{"compound": "Ra3CaTa2O9", "space_group": "P-3m1", "method": "DFT (r2SCAN)", "atomic volume [Å3/atom]": 15.2}
{"compound": "Sr4Al6O12Te", "space_group": "I-43m", "method": "DFT (r2SCAN)", "mean Bader basin volume V_Bader of Sr [Å^3]": 19.9, "mean Bader basin volume V_Bader of Al [Å^3]": 3.5, "mean Bader basin volume V_Bader of O [Å^3]": 19.9, "mean Bader basin volume V_Bader of Te [Å^3]": 75.4}
{"compound": "Hf2AlN", "space_group": "R-3m", "method": "DFT (r2SCAN)", "bare conduction-electron plasma energy E_p [eV]": 4.49, "position of the lowest plasmon resonance [eV]": 16.06, "fraction of incident sunlight absorbed by an opaque specimen [%]": 45, "daylight transmittance of a 10 nm film [%]": 21, "bandwidth of hyperbolic dispersion [eV]": 0.00, "interband ε_2 averaged over 800–2500 nm": 24}
{"compound": "Mg14ZrCu", "space_group": "P-6m2", "method": "DFT (r2SCAN)", "Re ε_r at 633 nm wavelength": -22, "imaginary part of the dielectric function at 633 nm": 19}
{"compound": "C17H15N2O3P", "space_group": "P-1", "method": "r²SCAN+SOC", "valence-band spin splitting [meV]": 0.00, "α (VB spin splitting) [eV Å]": 0.00, "conduction-band spin splitting Δ_c [meV]": 0.00, "linear spin-splitting coefficient of the conduction band [eV Å]": 0.00}
{"compound": "NaTl2YBr6", "space_group": "P21/c", "method": "r²SCAN+rVV10", "V_zz(Y) [×10²¹ V/m²]": 0.71, "asymmetry parameter of the electric field gradient at Y": 0.87}
{"compound": "Pt2Zn3", "space_group": "C2/m", "method": "DFT (r2SCAN)", "N(E_F) with SOC [per eV per atom]": 0.31, "cohesive energy per atom with spin-orbit coupling (SOC) [eV atom⁻¹]": 3.42}
{"compound": "WPd5Au4", "space_group": "P4/mmm", "method": "DFT (r2SCAN)", "bulk modulus B [GPa]": 185}
{"compound": "SrCu2Zn9", "space_group": "I41/amd", "method": "DFT (r2SCAN)", "R at λ = 450 nm [%]": 70, "R at λ = 550 nm [%]": 70, "R at λ = 633 nm [%]": 66, "R at λ = 650 nm [%]": 66}
{"compound": "C8H10N4NiO6", "space_group": "P21/c", "method": "r²SCAN+rVV10", "average Bader charge of Ni [e]": 1.34, "average Bader charge of C [e]": 0.66, "average Bader charge of O [e]": -1.26, "average Bader charge of N [e]": -0.79, "average Bader charge of H [e]": 0.42}
{"compound": "La6YTe8", "space_group": "Fm-3m", "method": "r²SCAN+rVV10", "R at λ = 450 nm [%]": 26, "R at λ = 550 nm [%]": 13, "R at λ = 633 nm [%]": 16, "R at λ = 650 nm [%]": 16}
{"compound": "Sr2RhGa3", "space_group": "P63/mmc", "method": "DFT (r2SCAN)", "plasma frequency [eV]": 3.80, "v_F,rms [×10⁵ m/s]": 5.19, "bulk resistivity × electron mean free path [×10⁻¹⁶ Ω m²]": 18.3, "smallest principal plasma frequency [eV]": 3.10, "largest principal value of ω_p [eV]": 4.10, "ρλ product along the best axis [×10⁻¹⁶ Ω m²]": 15.8}